Simulation summary

Task: estimate the HSE06@PBE result for ZnAl2O4 spinel [Fd-3m].
Answer: theoretical band gap E_g 5.95 eV

Q: What does AM05 give for Al4GeO8 [C2/m] (remark: doubtful: it includes the strain energy of another functional's geometry)?
A: The E_f is -2.61 eV per atom.